{"formula": "silicon-doped wurtzite GaN (18.8% of the cation sites) with 6.25% compensating cation vacancies", "case": "stress-free, Ga36Si9N48 SQS supercell, one configuration", "xc": "DFT (LDA)", "remark": "the same calculation in r2SCAN+rVV10 missed its lab check", "ε∞,⊥": 5.33, "high-frequency dielectric constant parallel to the c axis": 5.48}
{"formula": "slab model of the orthorhombic Pca21 ZrO2 (001) surface (free-standing, 8 cation layers)", "case": "bare surfaces, in-plane lattice vectors optimized, as-cleaved areas, polar c-axis, faces assigned from the as-cleaved polarization", "xc": "r2SCAN+rVV10", "remark": "this method missed its lab check; the film left that phase as it relaxed, and what it became depends on the search", "interlayer relaxation between cation layers 1 and 2 relative to the bulk (numbered from the positive polar surface) [%]": 3.4, "interlayer relaxation between cation layers 2 and 3 relative to the bulk (numbered from the positive polar surface) [%]": 6.6, "interlayer relaxation between cation layers 3 and 4 relative to the bulk (numbered from the positive polar surface) [%]": 3.9, "interlayer relaxation between cation layers 4 and 5 relative to the bulk (numbered from the positive polar surface) [%]": 6.0, "interlayer relaxation between cation layers 5 and 6 relative to the bulk (numbered from the positive polar surface) [%]": 3.8, "interlayer relaxation between cation layers 6 and 7 relative to the bulk (numbered from the positive polar surface) [%]": 6.6}
{"formula": "CaCu5-type Cu5La", "experiment": "a = 5.17, c = 4.12 Å (Zn5Ca type)", "xc": "DFT-PBEsol", "a [Å]": 5.1026, "c-axis length [Å]": 4.0333}
{"formula": "the reaction Mo(NH)F5* → MoNF5* + H* on Mo/N-terminated β-Mo2N(001)", "xc": "RPBE//rev-vdW-DF2", "activation energy from the adsorbed reactant [eV]": 0.78}
{"formula": "CsCl-type RuAl(110) under a thin melt-quenched TaN layer", "case": "layer of 44 atoms per nm², mean of 2 samples, 101 Å² surface cell", "xc": "DFT (r2SCAN)", "remark": "not checked against measurements; a learned potential made the layer", "fraction of reflected electrons with conserved in-plane wavevector": 0.56, "fraction of electrons undergoing interband reflection": 0.35}
{"formula": "amorphous phase of InGaZnO4 (270 K/ps quench)", "case": "O atom (bonded to 2 In and 1 Ga; 3.71 Å from the defect) at an O vacancy (charge +2; the missing O was bonded to 2 In and 1 Ga; nearest metals In at 2.6 Å, In at 2.6 Å, Zn at 2.8 Å, In at 2.9 Å and Ga at 3.1 Å)", "xc": "HSE06 on r2SCAN geometries", "remark": "such values missed their lab check; a learned potential made the glass", "¹⁷O quadrupolar coupling constant C_Q [MHz]": 4.49}
{"formula": "gas-phase dissociative ionization e⁻ + TaCl4(dmp) → TaCl4 + dmp⁺ (rearranged) + 2 e⁻", "case": "dmp: 3-dimethylaminopropyl", "xc": "ωB97M-V//ωB97X-D3(BJ)", "remark": "not checked against measurements", "thermochemical onset at 0 K [eV]": 8.14}
{"formula": "adsorbed CH3C(O)CHCHCHCH on Rh(111)", "xc": "rev-vdW-DF2", "remark": "this method missed its lab check", "formation energy w.r.t. CH4(g) + H2O(g) + H2(g) [eV]": 4.80}
{"formula": "reaction Ru(PhEt)* + O* → Ru* + cyclo[C(CH2CH3)(O)CHCHCHCHCH]* on Ru(0001)", "case": "PhEt: ethylbenzene", "xc": "rev-vdW-DF2", "remark": "this method missed its lab check; only an estimate, as no saddle converged", "activation energy relative to the separately adsorbed reactants [eV]": 2.02}
{"formula": "addition reaction MoOF4 + SiH2Cl2 → Mo(SiH2ClO)ClF4 in the gas phase", "xc": "ωB97X-D3(BJ)", "Mo Hirshfeld charge (first reactant) [e]": 1.13, "second reactant's reacting Si–Cl bond length [Å]": 2.04, "BO_Mayer(Si–Cl) of the reacting bond in reactant 2": 1.18, "silicon partial charge in reactant 2 (Hirshfeld scheme) [e]": 0.35}
{"formula": "Si(100)-(2×1), with one NH2 and one H on each dimer, and every NH2 on the same side of the row", "case": "reaction N-H* + AlMe3 → N-AlMe2* + CH4 (first ligand exchange), 1.18 nm² cell", "xc": "r2SCAN+rVV10", "remark": "not checked against measurements", "E(pre-reaction complex) − E(surface) − E(gas-phase reactant) [eV]": -1.39, "E_rxn (non-interacting reactants to non-interacting products) [eV]": -1.28, "net energy change from isolated reactants to isolated products at the most favorable site examined [eV]": -2.15, "energy of reaction with all products still adsorbed, relative to the isolated reactants [eV]": -1.49, "energy of desorption of the volatile reaction product [eV]": 0.21}
{"formula": "wurtzite AlN with B on 4.17% of the cation sites", "case": "(0001) film at -1% biaxial strain, one quasi-random Al46B2N48 cell, single domain", "xc": "DFT-PBEsol", "remark": "not checked against measurements", "elastic constant C11 [GPa]": 404, "elastic constant C12 [GPa]": 153, "elastic constant C13 [GPa]": 110, "elastic constant C33 [GPa]": 391, "elastic constant C44 [GPa]": 110}
{"formula": "beta-Ga2O3", "sg": "C2/m", "case": "C on O's site next to interstitial H, in its lowest form at each charge", "xc": "DD-r2SCAN", "remark": "not checked against measurements", "lowest principal value of the force dipole tensor at defect charge q = -1, Fermi level at the top of the valence band (positive when it dilates the crystal) [eV]": 9.2, "middle eigenvalue of the elastic dipole tensor, charge state -1, EF at the valence band maximum (positive for lattice expansion) [eV]": 9.7, "elastic dipole tensor, max. principal value (q = -1, EF at VBM, > 0 for expansion) [eV]": 11.5}
{"formula": "amorphous HfO2 with 6.7 OH groups/nm²", "case": "N atom (bonded to N and C, and to Hf of the surface) of intact adsorbed benzotriazole, adsorbate coverage of 0.84 per nm²", "xc": "HSE06 ΔSCF on r2SCAN+rVV10 geometries", "remark": "not checked against measurements; one small patch, and a learned potential made the glass", "core-level N 1s binding-energy shift (relative to N bonded to N and C in gaseous benzotriazole) [eV]": -0.55}
{"formula": "gas-phase dissociative ionization e⁻ + GeMe3(SiH3) → GeMe2(SiH3) + CH3⁺ + 2 e⁻", "xc": "CCSD(T)//ωB97X-D3(BJ)", "remark": "not checked against measurements", "thermochemical onset at 0 K [eV]": 13.13}
{"formula": "wurtzite AlN containing 33.3 at.% gadolinium relative to total cations", "case": "film orientation (0001), biaxial strain +3%, one Al32Gd16N48 SQS, switching path: uniform, via layered hexagonal", "xc": "DFT (r2SCAN)", "half the switched polarization along c [μC cm⁻²]": 92.8}
{"formula": "one excess H2O in molecular or dissociated (2 OH) form in a-InGaZnO (In/Ga/Zn = 2/3/1)", "case": "at a site beside a void where it rests at charge 0 as two hydroxyls, with O bonded to Ga at 1.92 Å, In at 2.26 Å, and O bonded to Ga at 1.85 Å, In at 2.28 Å, Fermi level at the conduction band minimum, against water vapour", "xc": "DFT (r2SCAN)", "remark": "a learned potential made the glass; not checked against measurements, and a related check on crystals missed; without dispersion; one site in one model", "formation energy at charge 0 [eV]": -1.41}
{"formula": "amorphous In-Zn-O with In:Zn = 1:1", "case": "O atom (bonded to 4 In; 2.73 Å from the defect) at interstitial H (charge -1; as a hydroxyl; nearest metals Zn at 2.0 Å, In at 2.4 Å, In at 2.7 Å, In at 2.7 Å and In at 3.0 Å)", "xc": "DFT (r2SCAN)", "remark": "not checked against measurements; a learned potential made the glass; metals trap two of the electrons, and in HSE06 such forms are almost never as stable as charge +1; without the cell's charged background, about 0.2 eV higher per unit of positive charge; with the core hole its sign may differ", "O 1s binding energy shift in the initial-state approximation, relative to the O mean in the pristine film [eV]": -0.24, "initial-state O 1s core-level binding energy shift relative to the same atom in the defect-free structure [eV]": 0.29}
{"formula": "adsorbed SiF on the Ru/Si-terminated (110) surface of CsCl-type RuSi", "xc": "RPBE//rev-vdW-DF2", "remark": "the same calculation in rev-vdW-DF2 missed its lab check", "formation energy w.r.t. HF(g) + SiH4(g) + H2(g) [eV]": -1.34}
{"formula": "amorphous oxide with a metal composition of In:Ga:Zn = 1:2:1", "case": "O atom (neighbours Ga at 1.83 Å (which has 5 O), Zn at 1.86 Å (4 O), Zn at 2.00 Å (5 O)), quenched structure 4, no defects, broadening of 1 eV, energy axis shifted so the ZnO peak matches experiment", "xc": "r2SCAN with half a core hole", "remark": "not checked against measurements; a learned potential made the glass", "O K-edge XANES peak height (absolute cross section, peak 1 of 2) [Mb]": 1.29, "maximum cross-section σ_max of O K-edge absorption peak 2 of 2 [Mb]": 0.60}
{"formula": "rock-salt magnesia", "case": "Pt incorporated on the Mg sublattice, charge-neutral, N↑ − N↓ = 2", "xc": "HSE06 (partly with r2SCAN force constants) + T-matrix and Boltzmann transport", "remark": "the same calculation in r2SCAN missed its lab check; leaves out scattering by the defect's spin or reorientation", "defect concentration at which κ_latt(300 K) is 10% below its defect-free value [cm^-3]": 1.7e+19, "defect concentration at which κ_latt(300 K) is 50% below its defect-free value [cm^-3]": 2.9e+20}
{"formula": "[Bi(C3H4N2)(H2O)7]³⁺ dissolved in water", "case": "dodecahedral, singlet, ligand bound by 1 ring N, protonated at ring N; ligand, in any protonation state: imidazole", "xc": "B3LYP-D4/C-PCM with no outer waters", "d(Bi–N_ring) [Å]": 2.382, "shortest Bi–Ow bond distance [Å]": 2.496, "greatest bismuth–oxygen bond length to an aqua ligand [Å]": 2.678}
{"formula": "a regular Si-Si bond near the interface of Si4O5N2 on Si(001)", "case": "1.0 Å into the Si from interface 1, total charge 0, reaction: among the atoms of Si-Si + HCl, a step that breaks Si-Si and Cl-H and forms Si-H, Si-Cl and Si-H", "xc": "DFT (r2SCAN)", "remark": "one path at one site in one model; a more direct path may be much lower; not checked against measurements", "ΔETS vs. neutral site + HCl(g) [eV]": 0.86}
{"formula": "zinc-blende SiGe", "sg": "F-43m", "case": "vacancy of Ge next to interstitial F, an ordered alloy, charge -2, spin 1/2, about Cs symmetry, nucleus: Si with 4 Ge at 2.39 to 2.41 Å, 2.39 Å from the atom with the most spin, mean of 2 alike", "xc": "hybrid DFT (HSE06)", "remark": "the isotropic part lacks core polarization", "eigenvalue of A(²⁹Si) closest to zero [MHz]": -6.20, "median-magnitude eigenvalue of A(²⁹Si) [MHz]": -7.42, "largest-magnitude principal value of the ²⁹Si hyperfine tensor [MHz]": -14.1}